Crystal & Space group & Case & Method & Result \\
\hline
MgCaO2 & R-3m & -1.6% biaxial strain in the (0001) plane & GGA-PBEsol & energy relative to the unstrained cell 5.443 meV/atom; mean in-plane stress, positive in tension -4.895 GPa \\
CdI2-type hafnium disulfide & - & (0001) plane strained biaxially by +0.5% & LDA & energy relative to the unstrained cell 0.604 meV/atom; mean in-plane stress, positive in tension 0.899 GPa \\
GeSn6C & P3m1 & -1.2% biaxial strain in the (0001) plane & GFN1-xTB (tight binding) & energy relative to the unstrained cell 1.839 meV/atom; mean in-plane stress, positive in tension -0.852 GPa \\
zinc blende ZnS & - & uniaxial strain ε = -2% along [001] & Stillinger-Weber (force field) & energy relative to the unstrained cell 1.335 meV/atom; uniaxial stress, positive in tension -1.083 GPa \\